Simulation summary

Calculations on the cubic GaAs(111)A/cubic GaP(111)B heterointerface, fit 3 with r2SCAN+rVV10 with HSE06 band edges (remark: not checked against measurements) yield a hole barrier from GaAs into GaP of 0.52 eV and an electron barrier from GaP into GaAs of -0.39 eV. Calculations on the tetragonal CuGaSe₂(110)/tetragonal MgSiAs₂(110) heterointerface with r2SCAN+rVV10 with dielectric-dependent hybrid r2SCAN band edges (remark: this method missed its lab check) yield a hole barrier from CuGaSe₂ into MgSiAs₂ of 0.31 eV and an electron barrier from MgSiAs₂ into CuGaSe₂ of -0.35 eV.